* β-Si3N4(0001) (6.0 NH2/nm², 6.0 NH/nm²), Hf atom (in H6HfN3; bonded to 3 N, and to 3 N of the surface) of the adsorbed product of the step N-HfCl(NH2)2* + NH3 → N-Hf(NH2)3* + HCl (earlier: HfCl4 binds at N-H and loses Cl as HCl, then NH3 replaces the grafted group's Cl with NH2, releasing HCl (twice)), coverage = 0.67/nm2: PBEsol ΔSCF on r2SCAN+rVV10 geometries (remark: not checked against measurements; the product may have lower forms; less sure for a transition metal in a compound) Hf 4f7/2 CLS relative to Hf coordinated to 4 Cl in an isolated HfCl4 molecule -5.03 eV
* cluster of 3 Cu atoms on a MoTe2 monolayer, lowest-lying isomer found, unreacted with the support: rev-vdW-DF2 (remark: the same calculation in r2SCAN+rVV10 missed its lab check) E_b/n relative to isolated adatoms (positive = attractive) 0.58 eV, dissociation energy for loss of one atom as an isolated adatom 0.94 eV, energy per metal atom referenced to the bulk phase of the metal 1.66 eV, binding energy per atom relative to free atoms (positive = bound) 1.94 eV
* aqueous conversion of [Fe(C3H5NO2S)(H2O)3]⁺ (octahedral, sextet, ligand bound by 1 amine N, 1 carboxyl O and 1 thiol S) to [Fe(C3H5NO2S)(H2O)4]⁺ (octahedral, sextet, ligand bound by 1 carboxyl O and 1 thiol S), balanced by liquid water; ligand, in any protonation state: L-cysteinate: r2SCAN-D4/SMD//B3LYP-D4 with no outer waters (remark: not checked against measurements; a ligand is largely a radical, so the oxidation state is only formal) standard Gibbs energy change (ΔG°, 25 °C) 17.5 kJ/mol
* vanadium trialuminide (space group No. 139), Al-on-vanadium antisite defect (Al_V), D0_22 structure: PBEsol + defect scattering theory (remark: not checked against measurements; only the initial slope, as a whole at.% may add far less; may not be converged with the cell's size) average residual resistivity per at.% over crystal directions, dilute limit 163 μΩ cm per at.%
* amorphous HfO2 with one added Al atom, Fermi energy at midgap: HSE06 on r2SCAN geometries (remark: not checked against measurements; a learned potential made the glass) stable charge state q 3 e
* indium gallium zinc oxide (space group No. 10), Hf–Mg complex (Hf_In–Mg_Zn), q = +1 defect on the In lattice site with d(In–O) = 2.17–2.23 Å (×6), Ga/Zn row-ordered model: DFT (r2SCAN) (remark: such values missed their lab check, which had only other elements) initial-state Zn 2p BE shift vs. pristine bulk (one atom, 2.9 Å from defect center) 0.36 eV, initial-state Ga 2p BE shift vs. pristine bulk (one atom, 2.9 Å from defect center) 0.33 eV, initial-state Ga 2p BE shift vs. pristine bulk (one atom, 4.1 Å from defect center) 0.60 eV, initial-state Ga 2p BE shift vs. pristine bulk (one atom, 4.5 Å from defect center) 0.38 eV, initial-state Zn 2p BE shift vs. pristine bulk (one atom, 4.6 Å from defect center) 0.37 eV, initial-state Zn 2p BE shift vs. pristine bulk (one atom, 5.2 Å from defect center) 0.38 eV
* gas-phase reaction SeH(NiPr2) → SeH + NiPr2: a collision-limit estimate on r2SCAN-D4//PBE0-D3(BJ) (remark: not checked against measurements) log10 of the upper limit to the high-pressure-limit rate constant (s⁻¹) at 200 °C -0.3, log10 of the upper limit to the high-pressure-limit rate constant (s⁻¹) at 300 °C 2.9, log10 of the upper limit to the high-pressure-limit rate constant (s⁻¹) at 400 °C 5.2
* α-cristobalite SiO2(101) with 4.9 Q3 silanols (single Si-OH) per nm², reaction O-MoOCl3* + H2O → O-MoCl3(OH)2* (addition across a double bond; following O-H* + MoOCl4 → O-MoOCl3* + HCl; the grafted Mo is bonded to one O of the surface), periodic surface cell, 1.63 nm²: HSE06-D3(BJ)//r2SCAN+rVV10 (remark: not checked against measurements) precursor-state adsorption energy before reaction (negative = bound) -0.85 eV, E_rxn (product vs. separated reactants) 0.40 eV, product energy referenced to the separated reactants, at the energetically preferred site found 0.26 eV
* adlayer of CH3C on Si-terminated PtSi(011) (axes b < a < c), cell cross-section 1.58 nm^2: RPBE//rev-vdW-DF2 (remark: not checked against measurements) average formation energy per adsorbate at a coverage of 0.6 nm⁻², relative to gas-phase CH4 and H2 3.07 eV
* 180° domain wall on the (11-20) plane in wurtzite ZnO, armchair polarity-inversion boundary at +5% biaxial strain across the c axis: HSE06 on r2SCAN+rVV10 geometries (remark: not checked against measurements; small changes of the gap are unreliable) computed band gap E_g (of a single domain, on the supercell's k-mesh) 2.49 eV, computed band gap E_g (with the walls, on the supercell's k-mesh) 2.49 eV, valence band edge relative to the single-domain value 0.01 eV, change in conduction band minimum from the single-domain value 0.01 eV
* gaseous NiPr2⁻, singlet, anion of: diisopropylaminyl radical: ωB97X-D3(BJ) shortest C–H bond length 1.102 Å, longest C–H bond distance 1.129 Å, shortest C–C bond length 1.535 Å, longest C–C bond distance 1.554 Å, carbon–nitrogen bond length 1.428 Å
* amorphous form of In2O3, O atom (bonded to 4 In; 3.80 Å from the defect) (the higher in coupling of 2 such) at interstitial H (charge -1; as a hydroxyl; nearest metals In at 2.9 Å, In at 2.9 Å, In at 2.9 Å, In at 3.0 Å and In at 3.0 Å): HSE06 on r2SCAN geometries (remark: such values missed their lab check; a learned potential made the glass; it may ionize in a larger cell; metals trap two of the electrons, and in HSE06 such forms are almost never as stable as charge +1; includes a lasting rearrangement of the glass) ¹⁷O quadrupolar coupling constant C_Q 1.27 MHz